{"formula": "LiPb2FeO4", "sg": "C2, no. 5", "xc": "r²SCAN+U", "highest magnetic moment on any atom [μ_B]": 3.74, "magnetization [T]": 0.00, "energy of the lowest non-ferromagnetic order relative to the ferromagnetic state [meV per magnetic atom]": -7}
{"formula": "LaCoSiH", "sg": "P4/nmm", "xc": "r2SCAN", "rigidity modulus [GPa]": 62, "elastic modulus (E) [GPa]": 153}
{"formula": "alpha-MnSe", "xc": "r²SCAN+rVV10", "mass density [g/cm³]": 5.66, "E_hull (compound itself excluded from the hull) [meV/atom]": 27, "E_coh per atom [eV per atom]": 3.98, "measured": "density = 5.55 g/cm³ (288 K), cohesive energy = 697.5 kJ/mol (α, 298 K, mass spectrometry)"}
{"formula": "ordered CaSn2.5Ge0.5", "sg": "P4/mmm, no. 123", "xc": "r2SCAN", "mass density [g/cm³]": 6.07, "E_hull (compound itself excluded from the hull) [meV/atom]": 103, "E_coh per atom [eV per atom]": 3.35, "DOS at EF [per eV per atom]": 0.24}